DFT (PBEsol) predicts that trigonal BaRhAsO6 in P312 has a magnetic moment of 0.22 μB per atom.

optB88-vdW gives TiCo4Cu3 in I4/mmm (on the lattice of TiCo4Al3) a magnetic moment of 0.36 μB per atom.

PET-OMat-S (machine-learned potential) predicts that hexagonal Sc4C2SbP in P-6m2 has a formation energy of -0.83 eV per atom.

DFT (PBEsol) predicts that Gd2B in R-3m has a volume of 24.6 Å³ per atom.